Ba2IrIn6 in P-3m1 by r²SCAN → free-carrier plasma frequency 3.22 eV, root-mean-square Fermi velocity 4.58 ×10⁵ m/s, bulk resistivity × electron mean free path 24.0 ×10⁻¹⁶ Ω m², lowest Drude plasma frequency 3.16 eV, maximum plasma frequency 3.34 eV, ρ0λ along the best axis 20.9 ×10⁻¹⁶ Ω m²
Ag2VCl5 in Imm2 by r2SCAN+U+rVV10 → minimum V–Cl interatomic distance 2.29 Å, minimum Ag–Cl interatomic distance 2.64 Å
NiZr4(PO4)6 in Pc, monoclinic by r2SCAN+U → m*_DOS (electrons) 13 m_0, effective DOS Nc (T = 300 K) 1.2e+21 per cm³, energy of the next same-spin conduction band above the lowest conduction band 0.00 eV, energy separation to the opposite-spin conduction band minimum 1.69 eV, effective mass of a hole (m*h) 26 m_0, hole DOS effective mass 14 m_0
Y2RuGe in P21/m by r²SCAN → minimum Ru–Ge interatomic distance 2.54 Å, minimum Y–Ru interatomic distance 2.82 Å